Computed values

With HSE06-D3(BJ)//r²SCAN+rVV10, we obtain for the etch reaction CuCl2(s) + NH3(g) → CuCl2(NH3)(g) of CuCl2 (bulk) in C2/m (remark: only r2SCAN+rVV10 has a lab check's verdict) an energy of the overall reaction per atom removed of 0.73 eV. With PW6B95-D3(BJ)//ωB97X-D3(BJ), we obtain for the gas-phase reaction MoCl5 + Si(OOH)(OSiH3)3 → Mo(OOSi(OSiH3)3)Cl4 + HCl (second reactant: a molecular model of a hydroperoxide; surface modeled: silica) (remark: not checked against measurements; another of the model's groups binds in the highest saddle, which may lie too low) an enthalpy barrier at 298 K with respect to the free reactants on the doublet potential energy surface of 0.0 kJ mol⁻¹. With PBEsol on HSE06 geometries, we obtain for the (Hf_Si + Vac_O) complex in alpha-quartz SiO2 in No. 154 (charge +1, spin 1/2, about C1 symmetry, nucleus: O with 1 Si at 1.63 Å and 1 Hf at 1.88 Å, 4.57 Å from the atom with the most spin) (remark: this charge is never the stable one) an isotropic ¹⁷O HFCC of -3.27 MHz, an anisotropic ¹⁷O hyperfine coupling constant b (A∥ = a + 2b) of -3.05 MHz, a ¹⁷O quadrupole coupling constant of -2.62 MHz and a N↑ − N↓ in the atom's Voronoi cell of 0.019 electrons. Calculations on the band of the up-and-down vibration of H bonded to three W (mixed with the in-plane vibration of H bonded to three W; one mode per cell) at the reacting site before the step Cl* + H* → HCl (earlier: HCl dissociates at a bond to H) on bare W(110) (1.1 nm² cell) with r²SCAN+rVV10 (remark: such values missed their lab check in r2SCAN+rVV10) yield an ω_harm of 1238 cm⁻¹ and a vibrational wavenumber in the harmonic approximation with hydrogen exchanged for deuterium of 876 cm⁻¹.